First-principles data

At the PBEsol ΔSCF on r2SCAN+rVV10 geometries level, a surface O atom (bonded to Si, and to Mn of the adsorbate; accepting an H bond from O; 0.4 Å below the adsorbate-free surface's top heavy atom) beside the adsorbed product of the step O-H* + MnCp2 → O-Mn(C5H5)* + CpH on silanol-terminated SiO₂ (α-cristobalite, (101) face) with 4.9 single ≡Si–OH sites per nm² (adsorption density 0.61 nm⁻²) (remark: its lab check passed, but had no case like this; the product may have lower forms) shows an O 1s BE (vs. E_vac of the adsorbate-free surface, one-point calibration to experiment) of 536.31 eV and an O 1s chemical shift referenced to the substrate's own O 1s line of -1.63 eV.

According to r2SCAN ΔSCF on r2SCAN+rVV10 geometries, a surface O atom (bonded to N of the adsorbate; 2.6 Å above the adsorbate-free surface's top heavy atom) beside reacted NF3 (split into NO (with O from the slab, with no bond to the surface) and 3 × F (on Cu)) on bare Cu2O(111) (coverage 0.81 per nm²) (remark: its lab check passed, but had no case like this; another termination may be more stable; the surface is metastable, as it has a lower form; includes a rearrangement of the slab; other products may be lower; less sure, as electrons probably drifted into a level that the hole pulls down; functionals disagree widely) has an O 1s BE (vs. E_vac of the adsorbate-free surface, one-point calibration to experiment) of 539.84 eV, an O 1s chemical shift referenced to the substrate's own O 1s line of 4.11 eV and a screening component of the substrate-referenced oxygen 1s binding-energy shift of -0.79 eV.

According to HSE06 ΔSCF on r2SCAN+rVV10 geometries, a surface O atom (bonded to 2 Hf, and to Hf of the adsorbate; 0.2 Å below the adsorbate-free surface's top heavy atom) beside the adsorbed product of the step O-H* + O-Hf(C5H5)(NMe2)2* → (O)2Hf(C5H5)(NMe2)* + HNMe2 (earlier: HfCp(NMe2)3 binds at O-H and loses NMe2 as HNMe2) on OH-terminated m-HfO₂(001) (7.6 bridging OH nm⁻²) (adsorption density 0.95 nm⁻²) (remark: its lab check passed, but had no case like this; the product may have lower forms) has an O 1s BE (vs. E_vac of the adsorbate-free surface, one-point calibration to experiment) of 535.81 eV and an O 1s chemical shift referenced to the substrate's own O 1s line of 0.50 eV.

At the PBEsol ΔSCF on r2SCAN+rVV10 geometries level, an O atom (bonded to 3 Pt of the surface) of reacted N2O (split into N2 (on Pt) and O (on Pt)) on clean (111) surface of platinum (adsorption density 0.94 nm⁻²) (remark: other products may be lower) shows an O 1s binding energy (referenced to the Fermi level, calibrated to one measured line) of 530.31 eV.

According to LAK ΔSCF on r2SCAN geometries, an O atom (bonded to 1 Al at 1.93 Å, 2 Hf at 2.10 to 2.16 Å and 1 Mo at 2.33 Å; bonded to the added Al; 1.6 Å into the monoclinic HfO2(010) from the electrode's outer plane) at Al on Mo's site (in the electrode's outer plane) in a stack of monoclinic HfO2(010) between Mo(110) electrodes (remark: atoms' shifts narrowly missed their lab check; one small model of the interface; the oxide's binding energies are probably too high) has an O 1s BE (vs. EF, calibrated to one measured line) of 530.85 eV.

At the r2SCAN ΔSCF on r2SCAN+rVV10 geometries level, an O atom (in CO; bonded to C; O-C 1.18 Å) of reacted Cr(CO)6 (split into C4CrO4 (on Rh) and 2 × CO (on Rh)) on clean (111) surface of rhodium (adsorption density 1.01 nm⁻²) (remark: its lab check passed, but had no case like this; other products may be lower) shows an O 1s binding energy (referenced to the Fermi level, calibrated to one measured line) of 530.35 eV.

At the PBEsol ΔSCF on r2SCAN+rVV10 geometries level, a surface O atom (bonded to H and Zr, and to C of the adsorbate; 0.8 Å above the adsorbate-free surface's top heavy atom) beside intact adsorbed butanal on OH-terminated m-ZrO₂(1̄11) (4.5 bridging OH nm⁻²) (adsorption density 0.75 nm⁻²) (remark: its lab check passed, but had no case like this; a bond of the surface opens) shows an O 1s BE (vs. E_vac of the adsorbate-free surface, one-point calibration to experiment) of 537.63 eV and an O 1s chemical shift referenced to the substrate's own O 1s line of 2.80 eV.

At the HSE06 ΔSCF on r2SCAN+rVV10 geometries level, an O atom (bonded to C; O-C 1.13 Å) of intact adsorbed Mo(CO)6 on bare (010)-oriented β-Ga₂O₃ surface (adsorption density 0.73 nm⁻²) (remark: its lab check passed, but had no case like this; the surface is metastable, as it has a lower form; less sure, as electrons probably drifted into a level that the hole pulls down) shows an O 1s BE (vs. E_vac of the adsorbate-free surface, one-point calibration to experiment) of 540.58 eV and an O 1s chemical shift referenced to the substrate's own O 1s line of 4.29 eV.

At the PBEsol ΔSCF on r2SCAN+rVV10 geometries level, a surface O atom (bonded to 4 Zn; 1.7 Å below the adsorbate-free surface's top heavy atom) beside reacted HBr (split into Br (on Zn) and H (on O)) on fluorinated wurtzite ZnO(10-10), with 11.9 F per nm² (coverage 0.75 per nm²) (remark: its lab check passed, but had no case like this; the surface is metastable, as it has a lower form; other products may be lower) shows an O 1s BE (vs. E_vac of the adsorbate-free surface, one-point calibration to experiment) of 536.95 eV and an O 1s chemical shift referenced to the substrate's own O 1s line of -0.24 eV.

According to PBEsol ΔSCF on r2SCAN+rVV10 geometries, an O atom (bonded to 2 Ge of the surface) of adsorbed atomic O on bare Ge(100), with buckled dimers (p(2×2)) (coverage 0.78 per nm²) (remark: a bond of the surface opens) has an O 1s BE (vs. E_vac of the adsorbate-free surface, one-point calibration to experiment) of 534.87 eV.

At the r2SCAN ΔSCF on r2SCAN+rVV10 geometries level, a surface O atom (bonded to 3 Ir, and to Si of the adsorbate; 0.3 Å above the adsorbate-free surface's top heavy atom) beside intact adsorbed SiBr4 on Ir(111), with a quarter layer of O in fcc hollows (2×2) (coverage 0.98 per nm²) (remark: its lab check passed, but had no case like this; at best metastable, as a reacted form is lower) shows an O 1s binding energy (referenced to the Fermi level, calibrated to one measured line) of 530.24 eV.

According to r2SCAN ΔSCF on r2SCAN+rVV10 geometries, an O atom (in C4H13N2OSn; bonded to H and Sn) of the adsorbed product of the step O-Sn(NMe2)3* + H2O → O-Sn(NMe2)2(OH)* + HNMe2 (earlier: Sn(NMe2)4 binds at O-H and loses NMe2 as HNMe2) on hydroxylated bixbyite In₂O₃(111) surface with 3.4 bridging OH groups per nm² (adsorption density 0.56 nm⁻²) (remark: its lab check passed, but had no case like this; the product may have lower forms) has an O 1s BE (vs. E_vac of the adsorbate-free surface, one-point calibration to experiment) of 535.12 eV, an O 1s chemical shift referenced to the substrate's own O 1s line of 1.25 eV, an O 1s BE shift from the substrate line (initial-state part only) of -0.37 eV and a screening component of the substrate-referenced oxygen 1s binding-energy shift of 1.62 eV.

At the PBEsol ΔSCF on r2SCAN+rVV10 geometries level, an O atom (in C2H3O2; bonded to C, and to Al of the surface) of reacted acetic acid (split into C2H3O2 (on Al) and H (on O)) on bare amorphous Al2O3 (coverage 0.90 per nm²) (remark: one small patch, and a learned potential made the glass; other products may be lower) shows an O 1s BE (vs. E_vac of the adsorbate-free surface, one-point calibration to experiment) of 538.07 eV and an O 1s chemical shift referenced to the substrate's own O 1s line of 1.18 eV.

At the PBEsol ΔSCF on r2SCAN+rVV10 geometries level, an O atom (bonded to C and Si) of intact adsorbed SiMe(OMe)3 on clean (111) surface of copper (adsorption density 1.14 nm⁻²) (remark: its lab check passed, but had no case like this; the hole is probably overscreened in this small cell; a charge-transfer final state, so the main line may lie higher) shows an O 1s binding energy (referenced to the Fermi level, calibrated to one measured line) of 533.24 eV.

According to RPBE ΔSCF on r2SCAN+rVV10 geometries, a surface O atom (bonded to 3 Ru, and to Ti of the adsorbate; 0.4 Å above the adsorbate-free surface's top heavy atom) beside intact adsorbed TiBr4 on Ru(0001)-p(2×2)-O (θ = 1/4, hcp sites) (adsorption density 0.99 nm⁻²) (remark: its lab check passed, but had no case like this; partly dissociated, with a bond stretched by over 18%; at best metastable, as a reacted form is lower; a bond of the surface opens) has an O 1s binding energy (referenced to the Fermi level, calibrated to one measured line) of 530.45 eV.

At the r2SCAN ΔSCF on r2SCAN+rVV10 geometries level, a surface O atom (bonded to H and Ta, and to Ti of the adsorbate; donating an H bond to O; 1.1 Å below the adsorbate-free surface's top heavy atom) beside the adsorbed product of the step O-Ti(OiPr)3* + H2O → O-Ti(OH)(OiPr)2* + iPrOH (earlier: Ti(OiPr)4 binds at O-H and loses OiPr as iPrOH) on amorphous Ta2O5 with 4.7 OH per nm² (coverage 0.79 per nm²) (remark: its lab check passed, but had no case like this; one small patch, and a learned potential made the glass; the surface is metastable, as it has a lower form; the product may have lower forms) shows an O 1s BE (vs. E_vac of the adsorbate-free surface, one-point calibration to experiment) of 536.07 eV, an O 1s chemical shift referenced to the substrate's own O 1s line of 0.83 eV, an O 1s BE shift from the substrate line (initial-state part only) of 0.02 eV and a screening component of the substrate-referenced oxygen 1s binding-energy shift of 0.81 eV.

At the r2SCAN ΔSCF on r2SCAN+rVV10 geometries level, an O atom (bonded to 3 Pd of the surface) of adsorbed atomic O on clean (111) surface of palladium (adsorption density 0.95 nm⁻²) shows an O 1s binding energy (referenced to the Fermi level, calibrated to one measured line) of 529.44 eV.

At the LAK ΔSCF on r2SCAN geometries level, an O atom (bonded to 2 Ta at 1.88 to 1.97 Å with an angle of 138°; 2.5 Å from the defect's centre; 4.1 Å into the amorphous Ta2O5 from the electrode's outer plane) at interstitial O (1.8 Å into the amorphous Ta2O5 from the electrode's outer plane) in a stack of metal-insulator-metal stack (amorphous Ta₂O₅, TiN(001) electrodes, O excess of 5.2 atoms/nm²) (remark: atoms' shifts narrowly missed their lab check; one small model of the interface; includes a wider rearrangement of the stack; the oxide's binding energies are probably too high) shows an O 1s BE (vs. EF, calibrated to one measured line) of 530.22 eV.

According to PBEsol ΔSCF on r2SCAN+rVV10 geometries, an O atom (in Cl2MoO2; bonded to Mo) of reacted MoO2Cl2 (turned into Cl2FMoO2 (with F from the slab, on F and Ti)) on fluorinated anatase TiO2(101), with 5.2 terminal F and 5.2 bridging F per nm² (coverage 0.86 per nm²) (remark: its lab check passed, but had no case like this; other products may be lower) has an O 1s BE (vs. E_vac of the adsorbate-free surface, one-point calibration to experiment) of 538.48 eV and an O 1s chemical shift referenced to the substrate's own O 1s line of 1.22 eV.

At the r2SCAN ΔSCF on r2SCAN+rVV10 geometries level, a surface O atom (bonded to 2 H and 2 La; donating 2 H bonds to O; 0.3 Å above the adsorbate-free surface's top heavy atom) beside reacted HBr (split into Br (on La) and H (on O)) on hydroxyl-covered hexagonal La₂O₃(0001) bearing 10.0 OH groups per square nanometer (adsorption density 0.83 nm⁻²) (remark: its lab check passed, but had no case like this; one of several forms of this termination; the surface is metastable, as it has a lower form; other products may be lower; a little less sure, as it converged slowly) shows an O 1s BE (vs. E_vac of the adsorbate-free surface, one-point calibration to experiment) of 536.19 eV.

According to PBEsol ΔSCF on r2SCAN+rVV10 geometries, an O atom (bonded to 3 Co of the surface) of the adsorbed product of the step OH* → O* + H* (earlier: OH is adsorbed alone) on clean (0001) surface of cobalt (adsorption density 1.19 nm⁻²) (remark: the product may have lower forms) has an O 1s binding energy (referenced to the Fermi level, calibrated to one measured line) of 529.66 eV.